First-principles data

We ran a mean-field microkinetic model on optB88-vdW//rev-vdW-DF2 (worse than guessing on published processes) on thermal ALD of Ir on Ir(111) from IrH(PF3)4, then O3 (doses: 10 Pa for 2 s then 100 Pa for 10 s, with 5 s purges) (remark: this model missed its lab check; saturation is unsure, as dense layers rebuild the surface; near this end, the outcome rests on a by-product's vapour pressure, which is very unsure) and found that its upper bound of the ALD temperature window, 50–400 °C scan is 375 °C.

When thermal Rh ALD on Rh(111) using a Rh(EtCp)(CO)2/NH3/H2 pulse sequence (doses: 10 Pa for 2 s then 100 Pa for 10 s then 100 Pa for 10 s, with 5 s purges) is calculated with a mean-field microkinetic model on optB88-vdW//rev-vdW-DF2 (worse than guessing on published processes) (remark: this model missed its lab check; the model has no sink for the precursor's carbon, so any that stays limits growth; no sign that the precursor is stable; the window has gaps), the upper bound of the ALD temperature window, 50–400 °C scan is 400 °C.

We ran a mean-field microkinetic model on rev-vdW-DF2 (worse than guessing on published processes) on the three-step Ru(butadiene)(ethylbenzene)/O3/H2 thermal ALD process for Ru on Ru(0001) (doses: 10 Pa for 2 s then 100 Pa for 10 s then 100 Pa for 10 s, with 5 s purges, PhEt: ethylbenzene) (remark: this model missed its lab check; the precursor already loosens a ligand as it lands; the model has no sink for the precursor's carbon, so any that stays limits growth; no sign that the precursor is stable; rests on which adsorbates are assumed to crowd each other; the precursor may go on decomposing, so the real window may end far lower; the film may be impure) and found that its upper bound of the ALD temperature window, 50–400 °C scan is 400 °C.

When Mo-on-Mo(110) thermal ALD (precursor: (C5H5)Mo(CO)2NO, first reactant gas: O3, second reactant gas: H2) (doses: 10 Pa for 2 s then 100 Pa for 10 s then 100 Pa for 10 s, with 5 s purges) is calculated with a mean-field microkinetic model on r2SCAN+rVV10//rev-vdW-DF2 (worse than guessing on published processes) (remark: this model missed its lab check; the model has no sink for the precursor's carbon, so any that stays limits growth; no sign that the precursor is stable; saturation is unsure, as dense layers rebuild the surface; near this end, the cycles swing, perhaps falsely, and their mean is taken), the upper bound of the ALD temperature window, 50–400 °C scan is 400 °C.